Computed values

Formula  Symmetry  Method  Result
MnMoTeO6  P21212  r2SCAN+rVV10  formation energy -1.81 eV atom⁻¹
Ba2S3  No. 109  DFT (r2SCAN)  atomic volume 29.2 Å^3/atom
LiCr2F6  No. 102  r2SCAN+U  energetic preference for ferromagnetism over the lowest-lying alternative ordering -1 meV per magnetic atom
CaMo2O7  No. 2  DFT (r2SCAN)  total magnetic moment per atom 0.00 Bohr magnetons per atom
TlNb6Te3S5  P-6  DFT (r2SCAN)  formation energy -0.95 eV atom⁻¹
Cr3Os  Pm-3n  DFT (PBE)  shear modulus of elasticity 110.5 GPa; Young modulus 293 GPa
RuPd2  No. 129  DFT (PBE)  total magnetic moment per atom 0.00 Bohr magnetons per atom
Hf2Cr3Fe  R-3m  DFT (PBE)  formation energy -0.13 eV atom⁻¹